Computed values

formula; system; theory; remark; Arrhenius activation energy of the reaction from the adsorbed state (400 °C) [eV]; log10 of the rate constant of the reaction from the adsorbed state in s⁻¹ (400 °C); log10 of the reverse rate constant in s⁻¹ (400 °C); log10 of the reaction probability per collision (400 °C)
amorphous SiO₂ surface with an OH density of 4.1 nm⁻²; "reaction O-H* + MoOCl4 → O-MoOCl3* + HCl at a full inhibitor layer of (dimethylamino)trimethylsilane (bound by SiMe3(NMe2) + H* → SiC3H9* + C2H7N; 2.8 per nm²), less one molecule per cell,, 1.45 nm² supercell, gas pressure 10 Pa"; transition-state theory on rev-vdW-DF2//r²SCAN+rVV10; "not checked against measurements; one patch of a glass that a learned potential made; the slab has a lower form; with estimated vibrations"; 0.86; 5.9; 9.7; -7.7